First-principles data

With r²SCAN+rVV10, we obtain for rhombohedral K₃SbSe₃S (R3c) a calculated lowest direct energy gap with spin–orbit effects of 1.90 eV.
Calculations on orthorhombic Sn₄Te₃S (Pmn2₁) with r²SCAN+rVV10 yield a calculated lowest direct energy gap with spin–orbit effects of 0.12 eV.
Calculations on triclinic AgPI₃ (P1̄) with r²SCAN+rVV10 yield a calculated lowest direct energy gap with spin–orbit effects of 1.53 eV.
Calculations on tetragonal RbK₄I₄Br (I4/m) with r²SCAN+rVV10 yield a calculated lowest direct energy gap with spin–orbit effects of 4.23 eV.
Calculations on tetragonal lead sulfide (PbS) (I4/mmm) with r²SCAN+rVV10 yield a calculated lowest direct energy gap with spin–orbit effects of 1.32 eV. In experiments on PbS (rocksalt, Fm-3m), the smallest direct gap is 0.41 eV (300 K).
With r²SCAN+rVV10, we obtain for monoclinic RbRe₂O₄F₇ (P2/c) a calculated lowest direct energy gap with spin–orbit effects of 3.58 eV.
With r²SCAN+rVV10, we obtain for monoclinic lead tin sulfide (PbSn₃S₄) (Pm) a calculated lowest direct energy gap with spin–orbit effects of 0.74 eV.
Calculations on tetragonal barium tin phosphide (BaSnP₂) (I4̄2d) with r²SCAN+rVV10 yield a calculated lowest direct energy gap with spin–orbit effects of 1.33 eV.